Simulation summary

| crystal | space group | system | method | remark | energy of substitution [eV] |
|---|---|---|---|---|---|
| MoSi2-type Ti2Pd | I4/mmm | In substituting for Ti, 1 in 18 | HSE | doubtful: it includes the strain energy of another functional's geometry | 0.27 |
| 2H-Ge | - | Fe_Ge, 1 in 48 | PET-OMat-S (machine-learned potential) | - | 1.97 |
| InRhF6 | R-3 | Co substituting for Rh, 1 in 4 | HSE | doubtful: it includes the strain energy of another functional's geometry | -1.60 |
| PtCo₂Y₅ | Fmmm | Zn_Co, 1 in 8 | r²SCAN | doubtful: it includes the strain energy of another functional's geometry | -0.16 |
| Cu₈ZrMg₃ | P3m1 | Co_Cu (site 1 of 4), 1 in 24 | HSE | - | 0.18 |
| La₂BaS₄ | I-42d | Cl_S, 1 in 16 | r2SCAN+rVV10 | - | 0.57 |
| Ir₂YLaP₂O₂ | P4mm | S_P (site 1 of 2), 1 in 8 | vdW-DF-cx | doubtful: it includes the strain energy of another functional's geometry | 0.68 |
| A15 Mo3Ge | Pm-3n | Au substituting for Mo, 1 in 24 | HSE | - | 2.90 |
| Ta₂TiMgO₈ | C2 | Nb_Ti, 1 in 4 | r²SCAN | - | 2.19 |
| K2NiF4-type SnBa₂O₄ | - | C_O (next to 1 Sn), 1 in 20 | r²SCAN | - | 7.80 |
| ZrNi5As | P4/mmm | Ga substituting for As, 1 in 4 | r²SCAN | - | 0.20 |
| Al₄Cu₄Mo₃ | Cm | Au_Cu (site 4 of 4), 1 in 12 | GGA-PBEsol | - | 0.03 |
| Ru₂BiScO₆ | R3 | Al_Sc, 1 in 4 | GGA-PBEsol | - | 2.20 |
| Pb₂TlLiO₆ | R3 | In_Pb (site 2 of 2), 1 in 8 | r2SCAN+rVV10 | doubtful: it includes the strain energy of another functional's geometry | -0.23 |
| TiIn₂F₆ | C2/m | Cl_F (site 1 of 2), 1 in 18 | vdW-DF-C09 | doubtful: it includes the strain energy of another functional's geometry | 2.19 |
| ZnNiCu₂Te₄ | I-42m | Li_Cu, 1 in 8 | GGA-PBEsol | - | -0.81 |
| Zr3O | R-3c | Nb substituting for Zr, 1 in 24 | rev-vdW-DF2 | doubtful: it includes the strain energy of another functional's geometry | 0.87 |
| La2AuCu4Si3 | C222 | Ge substituting for Si (5-fold site), 1 in 9 | PET-OMAD-S (machine-learned potential) | doubtful: it relaxed to a cell whose proportions differ from the given one's by over 8% | 0.00 |
| La4CuO7 | C2/m | Hf substituting for La (8-fold site), 1 in 12 | vdW-DF3-opt1 | doubtful: it includes the strain energy of another functional's geometry | 0.06 |
| Heusler-type Mn₃Si | - | Li_Si, 1 in 8 | mBEEF | doubtful: it includes the strain energy of another functional's geometry | 3.44 |
| Al₂Pd₉Ti | P4/mmm | Pt_Pd (site 3 of 4), 1 in 36 | SevenNet-0 (machine-learned potential) | - | -0.21 |
| Ga2SeS | - | Sb substituting for Se in a sheet, 1 in 8 | PET-OMat-S (machine-learned potential) | - | 1.78 |
| Al₃FeY₃Si₂ | P-62m | Ni_Si, 1 in 6 | GGA-PBEsol | - | 1.17 |
| Sb₂Se₂Te | R-3m | S_Te, 1 in 7 | rVV10 | - | -0.33 |
| BaScAgS2Se | Cmcm | Co substituting for Ag, 1 in 6 | r2SCAN+rVV10 | doubtful: the run may have ended in a false, metastable or unconverged electronic or spin state | 0.04 |
| wolframite InTaO4 | P2/c | Zn substituting for In, 1 in 4 | N12 | - | 2.63 |
| anatase TiO2 | I41/amd | Pd substituting for Ti, 1 in 10 | r2SCAN+D3(BJ)-ATM | - | 9.67 |
| AuSrBa₄ | P2₁/m | Pd_Au, 1 in 4 | MS-B86bl | doubtful: it includes the strain energy of another functional's geometry | 0.42 |
| Nb₃CaBa₄O₁₂ | Im-3m | Ta_Nb, 1 in 6 | r²SCAN | - | -0.48 |
| MgSnSb2 | I-42d | Cu substituting for Mg, 1 in 10 | HSE | - | 1.41 |
| ZnV2O4 | I41/amd | Bi substituting for V, 1 in 8 | r²SCAN | doubtful: it includes the strain energy of another functional's geometry | 5.83 |
| Cu₃AsSe₄ | P-43m | Br_Se, 1 in 16 | MACE-MPA-0 (machine-learned potential) | - | -0.57 |